Computed values

Within r²SCAN, As4BGa3 [I-42m, No. 121] is found to have a density of 5.36 g/cm³, an energy above competing phases of 81 meV/atom and a cohesive energy of 3.56 eV/atom.

Within r2SCAN+rVV10, Hf3N2 [Immm, No. 71] is found to have a density of 13.54 g/cm³, an energy above competing phases of 73 meV/atom, a cohesive energy of 7.54 eV/atom and a states at Fermi level of 0.42 per eV per atom.

RbBaZn[B(OH)4]F4 [I-4] was studied in r²SCAN, where its density equals 3.48 g/cm³ and its cohesive energy equals 4.44 eV/atom.

Experiment gives ScAlO3 (perovskite, Pnma) a density of 4.28 g/cm³. Within r²SCAN, ScAlO3 [P63/mmc] is found to have a density of 3.85 g/cm³, an energy above competing phases of 24 meV/atom and a cohesive energy of 6.79 eV/atom.

As measured, N4Si3 (P31c) has a density of 3.2 g/cm³ (α, ceramic, hot pressed) and a cohesive energy of 3993.2 kJ/mol (α). Within r²SCAN, alpha-N4Si3 is found to have a density of 3.19 g/cm³, an energy above competing phases of -497 meV/atom and a cohesive energy of 6.02 eV/atom.

MgZr3N [Pm-3m] was studied in r²SCAN, where its density equals 5.62 g/cm³, its energy above competing phases equals 34 meV/atom, its cohesive energy equals 5.52 eV/atom and its states at Fermi level equals 0.46 per eV per atom.

CuInTiTe3 [P21/m] was studied in r²SCAN, where its density equals 6.25 g/cm³, its cohesive energy equals 3.46 eV/atom and its states at Fermi level equals 0.10 per eV per atom.

Within r²SCAN, Hf2OsZn [P4/mmm, No. 123] is found to have a density of 14.63 g/cm³, an energy above competing phases of 14 meV/atom, a cohesive energy of 6.08 eV/atom and a states at Fermi level of 0.22 per eV per atom.

GeO8Si3 [C2, No. 5] was studied in r²SCAN, where its density equals 2.75 g/cm³, its energy above competing phases equals 29 meV/atom and its cohesive energy equals 6.08 eV/atom.

Within r²SCAN, Al3Os4Ta [Pmma, No. 51] is found to have a density of 14.80 g/cm³, an energy above competing phases of 161 meV/atom, a cohesive energy of 6.80 eV/atom and a states at Fermi level of 0.27 per eV per atom.

Within r²SCAN, C5HfTi4 [I4/mmm, No. 139] is found to have a density of 6.70 g/cm³, an energy above competing phases of 41 meV/atom, a cohesive energy of 7.28 eV/atom and a states at Fermi level of 0.12 per eV per atom.

Within r²SCAN, BeP2Zn2 [P1, No. 1] is found to have a density of 4.05 g/cm³, an energy above competing phases of 25 meV/atom and a cohesive energy of 2.97 eV/atom.

B4CHf3 [R-3m, No. 166] was studied in r2SCAN+rVV10, where its density equals 11.69 g/cm³, its cohesive energy equals 7.70 eV/atom and its states at Fermi level equals 0.095 per eV per atom.

Within r²SCAN, C3NbTi2 [Pnma, No. 62] is found to have a density of 5.90 g/cm³, an energy above competing phases of -2 meV/atom, a cohesive energy of 7.34 eV/atom and a states at Fermi level of 0.25 per eV per atom.

GaN4TaZn2 [I-42m, No. 121] was studied in r²SCAN, where its density equals 7.45 g/cm³, its energy above competing phases equals 22 meV/atom and its cohesive energy equals 4.77 eV/atom.

Within r²SCAN, As2MgMn2O2Sr2 [I4/mmm, No. 139] is found to have a density of 5.12 g/cm³, an energy above competing phases of -6 meV/atom and a cohesive energy of 4.42 eV/atom.

Within r²SCAN, CoSn-type InNi is found to have a density of 8.46 g/cm³, an energy above competing phases of -33 meV/atom, a cohesive energy of 3.75 eV/atom and a states at Fermi level of 0.42 per eV per atom.

Within r²SCAN, BiHf2O8Y [P1, No. 1] is found to have a density of 8.77 g/cm³, an energy above competing phases of 35 meV/atom and a cohesive energy of 6.46 eV/atom.

Cu2Mg11S12 [P-3m1, No. 164] was studied in r²SCAN, where its density equals 3.00 g/cm³, its energy above competing phases equals 40 meV/atom and its cohesive energy equals 3.94 eV/atom.

B8SiTa2Zr3 [P-6m2, No. 187] was studied in r²SCAN, where its density equals 8.20 g/cm³, its energy above competing phases equals 39 meV/atom, its cohesive energy equals 7.13 eV/atom and its states at Fermi level equals 0.16 per eV per atom.

Within r²SCAN, NaBaTiSbO6 [P4/nmm] is found to have a density of 5.66 g/cm³, an energy above competing phases of 42 meV/atom and a cohesive energy of 5.29 eV/atom.

L21 AlRu2Ti was studied in r²SCAN, where its density equals 8.30 g/cm³, its energy above competing phases equals -3 meV/atom, its cohesive energy equals 6.05 eV/atom and its states at Fermi level equals 0.88 per eV per atom.

SbZr [P6_3/mmc, No. 194] was studied in r²SCAN, where its density equals 6.92 g/cm³, its cohesive energy equals 4.91 eV/atom and its states at Fermi level equals 0.655 per eV per atom.

PaTe [Pm-3m, No. 221] was studied in r2SCAN+rVV10, where its density equals 11.19 g/cm³, its energy above competing phases equals 35 meV/atom, its cohesive energy equals 5.48 eV/atom and its states at Fermi level equals 0.98 per eV per atom.